LDA predicts that a thin (110)-oriented layer of ZrCu2In (approximately 9 Å thick, with Au on the outermost Cu sites) has an electron work function of 4.8 eV.